Crystal	Case	Theory	Remark	Shortest edge of the pseudocubic cell [Å]	Middle edge of the pseudocubic cell [Å]	Longest edge of the pseudocubic cell [Å]
tetragonal (P42/nmc) Hf0.5Zr0.5O2:Er with Er at a cation-site fraction of 6.25% and compensating V_O at an O-site fraction of 1.56%	epitaxially strained to the (001) plane of the polar phase at -2% biaxial strain, in its own lowest-energy orientation, single Hf15Zr15Er2O63 SQS	DFT (LDA)	not checked against measurements	4.911	5.072	5.102
antipolar Hf0.5Zr0.5O2 (orthorhombic, Pbca, No. 61) with cation-site occupancies of 6.25% Gd and 3.12% Si and a compensating O-site vacancy fraction of 1.56%	zero external stress, random alloy modelled by one Zr15Hf14Gd2SiO63 SQS	r2SCAN+rVV10	not checked against measurements	5.040	5.095	5.241
tetragonal (P42/nmc) ZrO2:Lu with Lu at a cation-site fraction of 6.25% and compensating V_O at an O-site fraction of 1.56%	epitaxially strained to the (111) plane of the polar phase at -2% biaxial strain, in its own lowest-energy orientation, single Zr30Lu2O63 SQS	r2SCAN+rVV10	not checked against measurements	5.072	5.080	5.185
HfO2, tetragonal, S.G. P42/nmc, 6.25% of cation sites occupied by Ce	epitaxially strained to the (111) plane of the polar phase at +1% biaxial strain, in its own lowest-energy orientation, single Hf30Ce2O64 SQS	r2SCAN+rVV10	not checked against measurements; the tetragonal cell is distorted, and is tetragonal only on average	5.081	5.096	5.228